DFT results

harmonic transition-state theory on RPBE//rev-vdW-DF2 run on the reaction Ru(C6H6)(chd)* → Ru(C6H6)* + chd* on Ru(0001) precovered with 3.8 NH per nm², 1.59 nm² cell, chd: 1,3-cyclohexadiene (remark: only an estimate, as no saddle converged; may be too fast, as any rise to the separated fragments isn't counted) finished: log10 γ (reaction probability per gas-phase collision with the surface, no blocking by the layer, 300 °C) = -56.2
harmonic transition-state theory on RPBE//rev-vdW-DF2 run on the reaction CH3CH(CH3)OH* → CH3C(CH3)OH* + H* on Mo(110) precovered with 2.3 (Cp) per nm², 1.75 nm² cell (remark: any barrier to entering the layer is left out; may be too fast, as any rise to the separated fragments isn't counted) finished: log10 γ (reaction probability per gas-phase collision with the surface, no blocking by the layer, 300 °C) = -18.6
harmonic transition-state theory on optB88-vdW//rev-vdW-DF2 run on SiH4* dissociation into SiH3* + H* on the Ir(211) surface at an acac coverage of 1.6 nm⁻², 1.82 nm² cell, acac: acetylacetonate (remark: the same calculation in rev-vdW-DF2 missed its lab check on clean surfaces' barriers; the layer has a lower arrangement that the search missed; counts from the reactant's rearranged layer; the search may have missed a lower arrangement of the layer; the saddle is mainly another motion than the bond's breaking; further bonds break past the saddle) finished: log10 γ (reaction probability per gas-phase collision with the surface, no blocking by the layer, 300 °C) = -4.4
harmonic transition-state theory on rev-vdW-DF2 run on reaction Rh(CH2CHCHCH2)(Cp)* → Rh(CH2CHCHCH2)* + (Cp)* on Rh(111) precovered with 1.9 (Cp) per nm², 1.57 nm² cell (remark: this method missed its lab check on clean surfaces' barriers; no saddle, as the path falls straight to the products; may be too fast, as any rise to the separated fragments isn't counted) finished: log10 γ (reaction probability per gas-phase collision with the surface, no blocking by the layer, 300 °C) = 0.0
harmonic transition-state theory on optB88-vdW//rev-vdW-DF2 run on Si2Cl6* → 2 SiCl3* on mixed Co/Si-terminated CoSi(100) with 3.4 CO/nm² preadsorbed, 1.17 nm² cell (remark: the same calculation in rev-vdW-DF2 missed its lab check on clean surfaces' barriers; any barrier to entering the layer is left out; only an estimate, as no saddle converged; may be too fast, as any rise to the separated fragments isn't counted) finished: log10 γ (reaction probability per gas-phase collision with the surface, no blocking by the layer, 300 °C) = -3.0
harmonic transition-state theory on RPBE//rev-vdW-DF2 run on reaction Al(CH3)2Cl* → Al(CH3)Cl* + CH3* on Al-terminated RuAl(100) precovered with 11.2 CO per nm², 1.07 nm² cell (remark: the layer rearranges into a higher form than its reference, and a lower one may exist; the barrier may be far too high, as the top wasn't joined to the reactant; no saddle, as the path falls straight to the products; may be too fast, as any rise to the separated fragments isn't counted) finished: log10 γ (reaction probability per gas-phase collision with the surface, no blocking by the layer, 300 °C) = -62.7
harmonic transition-state theory on optB88-vdW//rev-vdW-DF2 run on SiH3Cl* → SiH3* + Cl* over Si-terminated NbSi2(10-12) in the presence of 3.9 N(CH3)2 per nm², 1.53 nm² cell (remark: the same calculation in rev-vdW-DF2 missed its lab check on clean surfaces' barriers; the layer rearranges into a higher form than its reference, and a lower one may exist; any barrier to entering the layer is left out; only an estimate, as no saddle converged) finished: log10 γ (reaction probability per gas-phase collision with the surface, no blocking by the layer, 300 °C) = -4.9
harmonic transition-state theory on r²SCAN+rVV10//rev-vdW-DF2 run on reaction Ni(acac)2* → Ni(CH3C(O)CHC(CH2)O)(acac)* + H* on Ni/Si-terminated NiSi(111) precovered with 5.2 Cl per nm², 1.54 nm² cell, acac: acetylacetonate (remark: the same calculation in rev-vdW-DF2 missed its lab check on clean surfaces' barriers; the layer rearranges into a higher form than its reference, and a lower one may exist; the search may have missed a lower arrangement of the layer; any barrier to entering the layer is left out; may be too fast, as any rise to the separated fragments isn't counted) finished: log10 γ (reaction probability per gas-phase collision with the surface, no blocking by the layer, 300 °C) = -5.8
harmonic transition-state theory on rev-vdW-DF2 run on surface reaction TaCl5_ad → TaCl4_ad + Cl_ad on Si-terminated TaSi2(10-12) in the presence of 13.8 coadsorbed H per nm², 1.53 nm² cell (remark: this method missed its lab check on clean surfaces' barriers; the surface itself rearranges; any barrier to entering the layer is left out; may be too fast, as any rise to the separated fragments isn't counted) finished: log10 γ (reaction probability per gas-phase collision with the surface, no blocking by the layer, 300 °C) = -5.6